Calculated properties

Q: What does HSE06 ΔSCF on r2SCAN+rVV10 geometries give for a C atom (in C13H17Hf; bonded to 3 H and C; one of 2 alike) of the adsorbed product of the step O-H* + Hf(MeCp)2Me(OMe) → O-Hf(MeCp)2Me* + MeOH on (101) face of alpha-cristobalite SiO$_{2}$ carrying 4.9 hydroxyls per square nanometre as single silanols (areal coverage of 0.61 per square nanometer) (remark: not checked against measurements; the product may have lower forms)?
A: The core-level C 1s binding-energy shift (relative to C bonded to 3 H and C in gaseous Hf(MeCp)2Me(OMe)) is -0.26 eV.

Task: estimate the PBEsol ΔSCF on r2SCAN+rVV10 geometries result for a C atom (bonded to H, O and C, and to Ru of the surface) of intact adsorbed benzaldehyde on O(2×2)/Ru(0001) surface with hcp-site O at 1/4 ML coverage (areal coverage of 0.99 per square nanometer) (remark: not checked against measurements; a bond of the surface opens).
Answer: core-level C 1s binding-energy shift (relative to C bonded to H, O and C in gaseous benzaldehyde, after adding the adsorbate-free surface's work function) -2.40 eV

Task: estimate the RPBE ΔSCF on r2SCAN+rVV10 geometries result for a C atom (bonded to 3 C, and to Mo of the surface) of intact adsorbed benzaldehyde on adsorbate-free Mo(110) (areal coverage of 0.89 per square nanometer) (remark: not checked against measurements).
Answer: core-level C 1s binding-energy shift (relative to C bonded to 3 C in gaseous benzaldehyde, after adding the adsorbate-free surface's work function) -1.66 eV

Task: estimate the r2SCAN ΔSCF on r2SCAN+rVV10 geometries result for a C atom (bonded to 3 H and C) of intact adsorbed EtSH on hydroxylated monoclinic HfO2(-111), with 2.3 terminal OH and 2.3 bridging OH per nm² (coverage 0.76 per nm²) (remark: not checked against measurements).
Answer: C 1s core-level shift (CLS) with respect to carbon bonded to 3 H and one C in the free ethanethiol molecule -0.72 eV, initial-state part of the C 1s shift (relative to C bonded to 3 H and C in gaseous EtSH) 0.41 eV and final-state (screening) part of the C 1s shift (relative to C bonded to 3 H and C in gaseous EtSH) -1.13 eV

Task: estimate the PBEsol ΔSCF on r2SCAN+rVV10 geometries result for a C atom (in C2H6N; bonded to 3 H and N; one of 2 alike) of the adsorbed product of the step SiMe3(NMe2) → SiMe3* + NMe2* on bare α-Al2O3(0001) (coverage 0.73 per nm²) (remark: not checked against measurements; the product may have lower forms).
Answer: binding-energy offset of the C 1s XPS peak from that of C bonded to 3 H and one N in gas-phase N-(trimethylsilyl)dimethylamine -1.83 eV